Computed values

r2SCAN gives CsK2InO3 in C2/m an average Bader volume of Cs of 34.4 Å³, an average Bader volume of K of 21.0 Å³, an average Bader volume of In of 16.6 Å³ and an average Bader volume of O of 19.9 Å³.
r2SCAN gives La3Y13O24 in P1 a hydrostatic pressure coefficient of the energy gap of 16.6 meV/GPa, a calculated band-gap deformation potential dE_g/d ln V of -2.35 eV, a calculated derivative of the smallest direct gap with respect to ln V of -3.30 eV and a B of 141 GPa.
r2SCAN+rVV10 gives K2Ca2SbP in P4mm an in-plane electron effective mass m*_ab of 1.1 m₀ and an electron effective mass along c of 0.50 m₀.
r2SCAN gives Pd6Ag2BP in R-3 a volume-specific absorption cross-section σ_abs/V of a small sphere in H₂O (400–700 nm) of 16 μm²/μm³ and a volume-specific absorption cross-section σ_abs/V of a small sphere in H₂O (700–1350 nm) of 5.4 μm²/μm³.